Computed values

| compound | space group | system | observed | functional | remark | computed band gap [eV] |
|---|---|---|---|---|---|---|
| BeSe | P-3m1, No. 164 | on the lattice of BeS | unstrained BeSe (F-43m): band gap 4.0 eV | rev-vdW-DF2 | - | 2.42 |
| PuRu$_2$Si$_2$ | Fmmm, No. 69 | - | - | r²SCAN | not the ground state | 0.00 |
| MoSn$_2$Se$_3$Te$_3$ | P3m1, No. 156 | - | - | r2SCAN+rVV10 | - | 0.00 |
| Nb$_5$W$_2$ | R-3m, No. 166 | - | - | r2SCAN+D3(BJ)-ATM+SOC | - | 0.00 |
| HfSn3S4Se2Te2 | Cm | - | - | EV93 | - | 0.00 |
| NpNi$_2$Si$_2$ | I4/mmm, No. 139 | - | - | HISS | - | 0.00 |
| Pb$_5$ZnSe$_6$ | C2/m, No. 12 | +2% uniaxial strain along [001] | - | HSE06 | - | 1.05 |
| AgAlSnO$_4$ | I-4, No. 82 | - | - | r²SCAN | - | 0.23 |
| HfRuI6 | P-31m | - | - | PBEsol+DMFT | - | 1.36 |
| Ti2FeIr2CuGa2 | P-4m2 | -1% biaxial strain in the (001) plane | - | PBEsol | - | 0.00 |
| zinc-blende SiGe | F-43m | +2% uniaxial strain along [001], other dimensions held | Si0.5Ge0.5 (alloy, amorphous): optical gap 1.45 eV (film, hydrogenated a-Si,Ge:H, about 50 at.% Ge, glow discharge, Tauc plot) | GFN1-xTB (tight binding) | - | 0.33 |
| Pt$_4$S | P-42$_1$c, No. 114 | at 5 GPa | - | HSE06 | - | 0.00 |
| Sc$_2$Rh$_4$Cu$_2$B | I4/mmm, No. 139 | - | - | HSE06 | - | 0.00 |
| FeAu$_2$In | Pmmm, No. 47 | +1.5% uniaxial strain along [100] | - | HSE03 | doubtful: it relaxed to a cell whose proportions differ from the given one's by over 8% | 0.00 |
| ordered Hf$_{0.5}$Zr$_{0.5}$WSi | Amm2, No. 38 | on the lattice of HfTiW2Si2 | - | HSE06 | - | 0.00 |
| WMo$_{11}$ | Immm, No. 71 | - | - | PBEsol | - | 0.00 |